DFT results

HISS gives the (110) surface plane of monoclinic Sc6S5 (No. 12) (5.2 Å thick layer) a calculated band gap of 0.00 eV.
DD-RSH-CAM predicts that monoclinic RbScCr2O8 (No. 12) has a calculated widest gap near the Fermi level of 5.873 eV and a calculated gap between filled and empty levels of 5.873 eV.